Simulation summary

At the DFT (PBE) level, tetragonal Cs2PbGeBr6 in I4/m shows an electron effective mass of 0.20 m₀.

According to DFT (r2SCAN), tetragonal CsKH2F4 in I422 has an electron effective mass of 0.54 m₀.